amorphous In-Ga-Zn oxide (In:Ga:Zn = 1:2:1), O atom (neighbours Ga at 1.85 Å (which has 4 O), Ga at 1.89 Å (4 O), Ga at 1.91 Å (5 O)), defect-free, quenched sample 1, 1 eV broadening, energy scale calibrated to ZnO's measured peak
functional: LAK with a full core hole on r2SCAN geometries
remark: such values missed their lab check; a learned potential made the glass
E_onset (O K-edge, σ = 0.25 Mb): 533.29 eV
normalized first moment of the O K-edge XAS spectrum over 528–548 eV: 538.94 eV
position of the 1st of 2 absorption peaks at the O K edge: 534.8 eV
E_peak (O K-edge XAS, 2nd of 2 peaks): 537.6 eV

low-density amorphous InGaZnO4 (5.24 g/cm³), O atom (neighbours Zn at 2.01 Å (which has 4 O), Zn at 2.01 Å (4 O), In at 2.15 Å (6 O), In at 2.24 Å (6 O); 2.38 Å from the defect) at an O vacancy (charge +2; the missing O was bonded to 2 In and 1 Zn; nearest metals In at 2.0 Å, In at 2.1 Å, Zn at 2.3 Å, Ga at 3.1 Å and Zn at 3.2 Å), broadening width 1 eV, energies corrected to reproduce the experimental peak in ZnO
functional: r2SCAN with half a core hole
remark: such values missed their lab check; a learned potential made the glass; includes a lasting rearrangement of the glass
E_onset (O K-edge, σ = 0.25 Mb): 531.68 eV
normalized first moment of the O K-edge XAS spectrum over 528–548 eV: 538.39 eV
position of the 1st of 3 absorption peaks at the O K edge: 533.9 eV
E_peak (O K-edge XAS, 2nd of 3 peaks): 537.6 eV
energy position of peak 3 of 3 in the O K-edge absorption spectrum: 540.2 eV

amorphous In2O3 (a-In2O3), O atom (neighbours In at 2.11 Å (which has 5 O), In at 2.11 Å (5 O), In at 2.15 Å (5 O), In at 2.30 Å (5 O)), non-defective cell, melt-quench realization 3, spectrum broadened by 1 eV, photon energies calibrated using the experimental ZnO peak
functional: r2SCAN with a full core hole
remark: such values missed their lab check; a learned potential made the glass
E_onset (O K-edge, σ = 0.25 Mb): 531.94 eV
normalized first moment of the O K-edge XAS spectrum over 528–548 eV: 538.44 eV
position of the 1st of 3 absorption peaks at the O K edge: 533.5 eV
E_peak (O K-edge XAS, 2nd of 3 peaks): 539.5 eV
energy position of peak 3 of 3 in the O K-edge absorption spectrum: 544.6 eV

a-In–Ga–Zn–O with cation ratio In:Ga:Zn = 1:1:2, O atom (neighbours Zn at 1.94 Å (which has 4 O), Zn at 1.97 Å (4 O), In at 2.17 Å (6 O)), non-defective cell, melt-quench realization 1, spectrum broadened by 1 eV, photon energies calibrated using the experimental ZnO peak
functional: r2SCAN with a full core hole
remark: such values missed their lab check; a learned potential made the glass
E_onset (O K-edge, σ = 0.25 Mb): 531.36 eV
normalized first moment of the O K-edge XAS spectrum over 528–548 eV: 538.16 eV
position of the 1st of 3 absorption peaks at the O K edge: 533.8 eV
E_peak (O K-edge XAS, 2nd of 3 peaks): 537.9 eV
energy position of peak 3 of 3 in the O K-edge absorption spectrum: 544.6 eV

amorphous Ga2O3 (a-Ga2O3), O atom (neighbours Ga at 1.85 Å (which has 4 O), Ga at 1.89 Å (4 O), Ga at 2.05 Å (5 O); 3.57 Å from the defect) at an O vacancy (charge 0; the missing O was bonded to 2 Ga; nearest metals Ga at 1.3 Å, Ga at 1.6 Å, Ga at 3.0 Å, Ga at 3.5 Å and Ga at 3.7 Å), broadening width 1 eV, energies corrected to reproduce the experimental peak in ZnO
functional: r2SCAN with a full core hole
remark: such values missed their lab check; a learned potential made the glass; includes a lasting rearrangement of the glass
E_onset (O K-edge, σ = 0.25 Mb): 532.64 eV
normalized first moment of the O K-edge XAS spectrum over 528–548 eV: 538.63 eV
position of the 1st of 4 absorption peaks at the O K edge: 534.5 eV
E_peak (O K-edge XAS, 2nd of 4 peaks): 536.7 eV
energy position of peak 3 of 4 in the O K-edge absorption spectrum: 538.4 eV
O K-edge NEXAFS peak position (4th of 4): 545.3 eV

amorphous In-Ga-O with In:Ga = 3:1, O atom (neighbours In at 2.06 Å (which has 4 O), In at 2.09 Å (6 O), Ga at 2.18 Å (5 O), In at 2.22 Å (5 O)), non-defective cell, melt-quench realization 2, spectrum broadened by 1 eV, photon energies calibrated using the experimental ZnO peak
functional: r2SCAN with half a core hole
remark: such values missed their lab check; a learned potential made the glass
E_onset (O K-edge, σ = 0.25 Mb): 531.46 eV
normalized first moment of the O K-edge XAS spectrum over 528–548 eV: 538.49 eV
position of the 1st of 3 absorption peaks at the O K edge: 534.0 eV
E_peak (O K-edge XAS, 2nd of 3 peaks): 537.5 eV
energy position of peak 3 of 3 in the O K-edge absorption spectrum: 541.1 eV

a-In–Ga–Zn–O with cation ratio In:Ga:Zn = 1:3:6, O atom (neighbours Ga at 1.83 Å (which has 4 O), Zn at 1.96 Å (4 O), In at 2.24 Å (6 O)), 1 eV broadening applied, energies calibrated with the experimental ZnO peak, for defect-free quenched realization 4 after reorganising to a lower-energy structure
functional: r2SCAN with half a core hole
remark: such values missed their lab check; a learned potential made the glass
E_onset (O K-edge, σ = 0.25 Mb): 531.62 eV
normalized first moment of the O K-edge XAS spectrum over 528–548 eV: 538.74 eV
position of the 1st of 4 absorption peaks at the O K edge: 533.3 eV
E_peak (O K-edge XAS, 2nd of 4 peaks): 534.4 eV
energy position of peak 3 of 4 in the O K-edge absorption spectrum: 539.1 eV
O K-edge NEXAFS peak position (4th of 4): 546.8 eV

a-In–Ga–Zn–O with cation ratio In:Ga:Zn = 1:3:2, O atom (of a hydroxyl; neighbours Zn at 2.02 Å (which has 4 O), Ga at 2.14 Å (6 O), In at 2.28 Å (5 O); H at 0.972 Å; 0.97 Å from the defect) at interstitial H (charge +1; as a hydroxyl; nearest metals Zn at 2.4 Å, Zn at 2.5 Å, Ga at 2.6 Å, Zn at 2.7 Å and In at 2.7 Å), broadening width 1 eV, energies corrected to reproduce the experimental peak in ZnO
functional: r2SCAN with a full core hole
remark: such values missed their lab check; a learned potential made the glass
E_onset (O K-edge, σ = 0.25 Mb): 533.21 eV
normalized first moment of the O K-edge XAS spectrum over 528–548 eV: 539.35 eV
position of the 1st of 3 absorption peaks at the O K edge: 536.9 eV
E_peak (O K-edge XAS, 2nd of 3 peaks): 540.0 eV
energy position of peak 3 of 3 in the O K-edge absorption spectrum: 543.8 eV

a-In–Ga–Zn–O with cation ratio In:Ga:Zn = 4:2:3, O atom (neighbours Ga at 1.89 Å (which has 5 O), Zn at 2.08 Å (5 O), In at 2.10 Å (6 O), In at 2.26 Å (6 O)), non-defective cell, melt-quench realization 4, spectrum broadened by 1 eV, photon energies calibrated using the experimental ZnO peak
functional: r2SCAN with half a core hole
remark: such values missed their lab check; a learned potential made the glass
E_onset (O K-edge, σ = 0.25 Mb): 531.89 eV
normalized first moment of the O K-edge XAS spectrum over 528–548 eV: 539.19 eV
position of the 1st of 6 absorption peaks at the O K edge: 534.0 eV
E_peak (O K-edge XAS, 2nd of 6 peaks): 537.4 eV
energy position of peak 3 of 6 in the O K-edge absorption spectrum: 539.3 eV
O K-edge NEXAFS peak position (4th of 6): 541.4 eV

amorphous In-Zn-O with In:Zn = 1:3, O atom (neighbours Zn at 1.87 Å (which has 3 O), Zn at 2.06 Å (5 O), In at 2.09 Å (5 O), Zn at 2.13 Å (5 O); 2.45 Å from the defect) at an O vacancy (charge +2; the missing O was bonded to 1 In and 3 Zn; nearest metals Zn at 2.0 Å, Zn at 2.3 Å, In at 2.6 Å, Zn at 2.7 Å and Zn at 3.3 Å), broadening width 1 eV, energies corrected to reproduce the experimental peak in ZnO
functional: LAK with a full core hole on r2SCAN geometries
remark: such values missed their lab check; a learned potential made the glass
E_onset (O K-edge, σ = 0.25 Mb): 531.52 eV
normalized first moment of the O K-edge XAS spectrum over 528–548 eV: 538.68 eV
position of the 1st of 4 absorption peaks at the O K edge: 533.3 eV
E_peak (O K-edge XAS, 2nd of 4 peaks): 539.6 eV
energy position of peak 3 of 4 in the O K-edge absorption spectrum: 541.5 eV
O K-edge NEXAFS peak position (4th of 4): 546.1 eV

a-In–Ga–Zn–O with cation ratio In:Ga:Zn = 3:1:1, O atom (neighbours Zn at 1.97 Å (which has 4 O), In at 2.14 Å (6 O), In at 2.31 Å (6 O), In at 2.51 Å (6 O)), non-defective cell, melt-quench realization 1, spectrum broadened by 1 eV, photon energies calibrated using the experimental ZnO peak
functional: r2SCAN with half a core hole
remark: such values missed their lab check; a learned potential made the glass
E_onset (O K-edge, σ = 0.25 Mb): 530.82 eV
normalized first moment of the O K-edge XAS spectrum over 528–548 eV: 538.19 eV
position of the 1st of 3 absorption peaks at the O K edge: 533.5 eV
E_peak (O K-edge XAS, 2nd of 3 peaks): 538.9 eV
energy position of peak 3 of 3 in the O K-edge absorption spectrum: 544.6 eV

a-In–Ga–Zn–O with cation ratio In:Ga:Zn = 2:1:2, O atom (neighbours Ga at 1.81 Å (which has 4 O), Ga at 1.85 Å (4 O), Zn at 1.95 Å (4 O)), non-defective cell, melt-quench realization 1, spectrum broadened by 1 eV, photon energies calibrated using the experimental ZnO peak
functional: r2SCAN with a full core hole
remark: such values missed their lab check; a learned potential made the glass
E_onset (O K-edge, σ = 0.25 Mb): 532.82 eV
normalized first moment of the O K-edge XAS spectrum over 528–548 eV: 538.91 eV
position of the 1st of 3 absorption peaks at the O K edge: 534.6 eV
E_peak (O K-edge XAS, 2nd of 3 peaks): 536.7 eV
energy position of peak 3 of 3 in the O K-edge absorption spectrum: 543.3 eV

a-In–Ga–Zn–O with cation ratio In:Ga:Zn = 2:1:1, O atom (of a hydroxyl; neighbours In at 2.17 Å (which has 5 O), In at 2.29 Å (6 O), In at 2.37 Å (6 O); H at 0.986 Å; 0.99 Å from the defect) at interstitial H (charge +1; as a hydroxyl; nearest metals In at 2.5 Å, Ga at 2.7 Å, In at 2.7 Å, In at 2.8 Å and In at 3.1 Å), broadening width 1 eV, energies corrected to reproduce the experimental peak in ZnO
functional: LAK with a full core hole on r2SCAN geometries
remark: such values missed their lab check; a learned potential made the glass
E_onset (O K-edge, σ = 0.25 Mb): 533.24 eV
normalized first moment of the O K-edge XAS spectrum over 528–548 eV: 539.20 eV
position of the 1st of 3 absorption peaks at the O K edge: 536.7 eV
E_peak (O K-edge XAS, 2nd of 3 peaks): 540.0 eV
energy position of peak 3 of 3 in the O K-edge absorption spectrum: 546.4 eV

a-In–Ga–Zn–O with cation ratio In:Ga:Zn = 3:1:2, O atom (neighbours Zn at 2.00 Å (which has 4 O), In at 2.15 Å (5 O), In at 2.19 Å (5 O), In at 2.20 Å (6 O)), non-defective cell, melt-quench realization 2, spectrum broadened by 1 eV, photon energies calibrated using the experimental ZnO peak
functional: LAK with a full core hole on r2SCAN geometries
remark: such values missed their lab check; a learned potential made the glass
E_onset (O K-edge, σ = 0.25 Mb): 531.88 eV
normalized first moment of the O K-edge XAS spectrum over 528–548 eV: 538.26 eV
position of the 1st of 2 absorption peaks at the O K edge: 534.0 eV
E_peak (O K-edge XAS, 2nd of 2 peaks): 537.9 eV

a-In–Ga–Zn–O with cation ratio In:Ga:Zn = 5:1:6, O atom (neighbours Ga at 1.91 Å (which has 3 O), Zn at 1.96 Å (4 O), Zn at 2.02 Å (4 O), Zn at 2.05 Å (4 O); 2.48 Å from the defect) at an O vacancy (charge 0; the missing O was bonded to 1 In, 1 Ga and 2 Zn; nearest metals Ga at 1.5 Å, In at 2.0 Å, Zn at 2.1 Å, Zn at 2.8 Å and Zn at 2.9 Å), broadening width 1 eV, energies corrected to reproduce the experimental peak in ZnO
functional: r2SCAN with a full core hole
remark: such values missed their lab check; a learned potential made the glass
E_onset (O K-edge, σ = 0.25 Mb): 532.59 eV
normalized first moment of the O K-edge XAS spectrum over 528–548 eV: 538.56 eV
position of the 1st of 2 absorption peaks at the O K edge: 536.1 eV
E_peak (O K-edge XAS, 2nd of 2 peaks): 543.6 eV